Within PBEsol, the band of the O-H stretch of OH bonded to Hf and Si (one mode per cell) at the reacting site after the step O-HfCl3* + H2O → O-HfCl2(OH)* + HCl (earlier: HfCl4 binds at O-H and loses Cl as HCl) on hydroxylated α-cristobalite SiO2(101) (single silanols, 4.9 OH/nm²) (1.6 nm² cell) (remark: not checked against measurements; the product may have lower forms) is found to have an infrared intensity per cell for polarization perpendicular to the surface of 8.9 km/mol.
A Ga atom (bonded to 5 O; 3.78 Å from the defect) at an O vacancy holding two H (charge +2; as one H on metal and a hydroxyl; the missing O was bonded to 2 In and 1 Ga; nearest metals Ga at 1.8 Å, In at 2.1 Å, In at 3.0 Å, Ga at 3.7 Å and Ga at 3.7 Å) in InGaZnO4 with an amorphous structure was studied in HSE06 on r2SCAN geometries (remark: such values missed their lab check; a learned potential made the glass), where its C_Q(⁷¹Ga) equals 17.1 MHz.